Simulation summary

AgAu4In (#65) was studied in r2SCAN meta-GGA, where its nearest neighbours (Ag–Au) equals 2.88 Å and its nearest neighbours (Au–In) equals 2.88 Å. Within r2SCAN+U shifted to the HSE06 gap, ClH3Ni2O3 (#166) is found to have an onset of direct absorption at 1 per μm of 5.13 eV, a calculated onset above band gap of 1.02 eV, an onset of direct absorption at 10 per μm of 5.95 eV, a direct absorption at 589 nm of 0.00 per μm and an efficiency of an ideal solar cell 0.5 μm thick by direct absorption of 0.0 %. Within r2SCAN meta-GGA, AuPPd5 (#123) is found to have a mean Bader charge (Pd) of 0.01 e, a mean Bader charge (Au) of -0.19 e and a mean Bader charge (P) of 0.14 e. Within r2SCAN meta-GGA, Pd6Pt5In (Cmmm) is found to have a states at Fermi level with spin-orbit coupling of 1.24 per eV per atom. Within r2SCAN+rVV10, Na3Ce2NpTe6 (C2/m) is found to have a mean Bader basin volume (Na) of 10.3 Å³, a mean Bader basin volume (Ce) of 22.8 Å³, a mean Bader basin volume (Np) of 24.0 Å³ and a mean Bader basin volume (Te) of 49.8 Å³. Ga9HfSc2 (#123) was studied in r2SCAN meta-GGA, where its volume equals 16.9 Å³/atom. Within r2SCAN meta-GGA, Ag2BInSe4 (#82) is found to have a mean Bader charge (Ag) of 0.34 e, a mean Bader charge (In) of 1.12 e, a mean Bader charge (B) of 0.85 e and a mean Bader charge (Se) of -0.66 e. Within r2SCAN meta-GGA, Ni3Sn2Zn2 (#160) is found to have a bulk modulus of 131 GPa. CrO11P4 (#14) was studied in r2SCAN+U, where its volume equals 13.2 Å³/atom. Within r2SCAN meta-GGA, Ru2Y5 (#15) is found to have a shear modulus of 27.0 GPa, a Young's modulus of 70.7 GPa, a Poisson ratio of 0.31, a density of 5.88 g/cm³, a hydrostatic bulk modulus of 62.0 GPa and a universal anisotropy index of 0.38. CuGa2La (#65) was studied in r2SCAN meta-GGA, where its colour CIELAB (L*) equals 76, its colour CIELAB (a*) equals -2, its colour CIELAB (b*) equals 2 and its colour CIELAB (C*) equals 2. Within r2SCAN meta-GGA, Ca3(SeO3)2Cl2 (C2) is found to have an energy of formation of -2.23 eV/atom. Within r2SCAN+rVV10 shifted to the HSE06 gap, C9H10AsNO4 (#2) is found to have a refractive index at 589 nm (at 38° from c) of 1.56, a refractive index at 589 nm (at 51° from a) of 1.88 and a refractive index at 589 nm (at 45° from a) of 2.12. Br6HfMn (#163) was studied in r2SCAN+U+rVV10, where its mean electron mass equals 3.80 m_e. Within r2SCAN meta-GGA, Ga2P2Sr (#10) is found to have an energy of formation of -0.80 eV/atom. Within r2SCAN meta-GGA, NiPdSi2Sr (#119) is found to have a unscreened plasma energy of free electrons of 5.36 eV, a least unscreened plasma energy over polarisations of 5.30 eV, a lowest plasmon of 14.48 eV, a plasmonic quality −ε1/ε2 at 633 nm of 0.33, a sunlight absorbed by an opaque piece of 40 % and a daylight through a 10 nm film of 46 %.